With r2SCAN, we obtain for Ba5Ga2Bi5 [C2/m] an average DOS within approximately ±0.4 eV of the Fermi level of 0.383 states/eV per atom.

With MS-B86bl, we obtain for Ba substituting for Zr (8-fold site) in Mn5Si3-type Zr5Si3 [P63/mcm] (1 in 20) an average DOS within approximately ±0.4 eV of the Fermi level of 0.584 states/eV per atom.

Calculations on an I substitutional on Cl (I_Cl) in Sr2CuO2Cl2 (SCOC) [I4/mmm] (1 in 10) with BEEF-vdW yield an average DOS within approximately ±0.4 eV of the Fermi level of 0.133 states/eV per atom.

Calculations on a Sn substitutional on Si (Sn_Si) in ZrSiP2 [Pm] (14.3% Sn) with r²SCAN-L yield an average DOS within approximately ±0.4 eV of the Fermi level of 0.083 states/eV per atom.

Calculations on a Bi substitutional on Mo (Bi_Mo) (site 1 of 2) in TaWMo2Se8 [Cm] (1 in 4) with r²SCAN+D3(BJ) yield an average DOS within approximately ±0.4 eV of the Fermi level of 0.422 states/eV per atom.

With r2SCAN, we obtain for MgZn5B2N6 [I4/mmm] an average DOS within approximately ±0.4 eV of the Fermi level of 0.037 states/eV per atom and an energy of mixing ΔE_mix (reference states: Mg3BN3 and Zn3BN3, both in space group P4/mmm) of -15.24 meV per atom.

Calculations on the neutral In vacancy (V_In) in Ba9In4 [P-1] (26-atom cell) with BEEF-vdW yield an average DOS within approximately ±0.4 eV of the Fermi level of 1.183 states/eV per atom.

With r²SCAN+D3(BJ), we obtain for the neutral As vacancy (V_As) (6-fold site) in Te3As4 [R-3m] (49-atom cell) (remark: doubtful) an average DOS within approximately ±0.4 eV of the Fermi level of 0.271 states/eV per atom.